DFT results

Crystal & Symmetry & Theory & Remark & Result & expt. \\
\hline
BC2N & R3m & r2SCANh & - & calculated minimum direct energy gap 7.13 eV; ρ$_{calc}$ 3.51 g/cm^3; energy above the convex hull of competing phases 269 meV/atom & - \\
Sr$_{2}$LaTaO$_{6}$ & P2$_{1}$/c & hybrid DFT (HSE06) & - & calculated minimum direct energy gap 5.53 eV & - \\
scheelite-type SrZnF$_{4}$ & - & hybrid DFT (HSE06) & - & calculated minimum direct energy gap 7.61 eV & - \\
RbLa$_{2}$Br$_{5}$ & I4/mcm & r2SCAN+rVV10 & - & calculated minimum direct energy gap 0.33 eV & - \\
Sr$_{3}$SbI$_{3}$ & Pm-3m & hybrid DFT (HSE06) & - & calculated minimum direct energy gap 1.93 eV & - \\
Na3TlF6 & C2/m & hybrid DFT (HSE06) & - & calculated minimum direct energy gap 5.62 eV & - \\
MgCuP & Pnma & hybrid DFT (HSE06) & - & calculated minimum direct energy gap 1.44 eV & - \\
CsLuF$_{4}$ & P-3m1 & hybrid DFT (HSE06) & - & calculated minimum direct energy gap 8.82 eV; ρ$_{calc}$ 5.86 g/cm^3; energy above the convex hull of competing phases 75 meV/atom & - \\
SrO$_{2}$ & C2/c & hybrid DFT (HSE06) & - & calculated minimum direct energy gap 5.45 eV; ρ$_{calc}$ 4.50 g/cm^3 & SrO2 (I4/mmm): density = 4.78 g/cm³ \\
Ca2TmAgTe4 & Cmmm, no. 65 & HSEsol & 4f levels left out & calculated minimum direct energy gap 2.02 eV & - \\
NaLi$_{5}$O$_{3}$ & Amm2 & hybrid DFT (HSE06) & - & calculated minimum direct energy gap 5.56 eV & - \\
Ca$_{2}$Ge$_{2}$ICl$_{5}$ & P3m1 & hybrid DFT (HSE06) & - & calculated minimum direct energy gap 0.62 eV & - \\
Ag3VO4 & I-42m & hybrid DFT (HSE06) & - & calculated minimum direct energy gap 2.32 eV & - \\
Ca$_{3}$Mg$_{3}$Sb$_{4}$ & P3m1 & hybrid DFT (HSE06) & - & calculated minimum direct energy gap 1.98 eV & - \\
YBeNS & P6$_{3}$mc & r2SCAN+rVV10 & - & calculated minimum direct energy gap 3.90 eV & - \\
NaMgSb & F-43m & hybrid DFT (HSE06) & - & calculated minimum direct energy gap 1.84 eV & - \\
AgCoCl$_{3}$ & R32 & hybrid DFT (HSE06) & - & calculated minimum direct energy gap 3.12 eV & - \\
SbIBr2Cl8 & P-1, no. 2 & hybrid DFT (HSE06) & - & calculated minimum direct energy gap 2.63 eV & - \\
Ba2AcBiO6 & R-3 & hybrid DFT (HSE06) & - & calculated minimum direct energy gap 3.91 eV & - \\
CrO(OH)$_{2}$ & P1 & hybrid DFT (HSE06) & - & calculated minimum direct energy gap 0.42 eV & - \\
ReTeSe & F-43m & hybrid DFT (HSE06) & - & calculated minimum direct energy gap 1.11 eV & - \\
RbNa$_{3}$Pt$_{2}$C$_{4}$ & P-3m1 & hybrid DFT (HSE06) & - & calculated minimum direct energy gap 0.81 eV & - \\
SbSI & Pnma & hybrid DFT (HSE06) & - & calculated minimum direct energy gap 2.36 eV & smallest direct gap = 1.88 eV (paraelectric, along c, 298 K, E parallel to c, absorption edge) \\
KMnBr$_{3}$ & Pnma & DFT (r2SCAN) & - & calculated minimum direct energy gap 3.55 eV & - \\
Cs$_{2}$ZrF$_{6}$ & Fm-3m & hybrid DFT (HSE06) & - & calculated minimum direct energy gap 9.41 eV & - \\
Li$_{2}$SiH$_{6}$ & P4$_{2}$/mnm & hybrid DFT (HSE06) & - & calculated minimum direct energy gap 3.75 eV & - \\
Ca$_{6}$GaN$_{5}$ & P6$_{3}$/mcm & r2SCANh & - & calculated minimum direct energy gap 1.77 eV; ρ$_{calc}$ 3.05 g/cm^3; energy above the convex hull of competing phases -18 meV/atom & - \\
Sr4Ta2O9 & P-3m1 & hybrid DFT (HSE06) & - & calculated minimum direct energy gap 5.03 eV & - \\
CsNiWBr6 & F-43m & hybrid DFT (HSE06) & - & calculated minimum direct energy gap 0.68 eV & - \\
CuZn$_{2}$AlTe$_{4}$ & I-42m & hybrid DFT (HSE06) & - & calculated minimum direct energy gap 2.19 eV & - \\
NiCoSiO$_{4}$ & Imma & r2SCAN+U & - & calculated minimum direct energy gap 3.04 eV & - \\
Ni$_{2}$MnO$_{4}$ & Cmmm & r2SCAN+U & - & calculated minimum direct energy gap 2.29 eV & - \\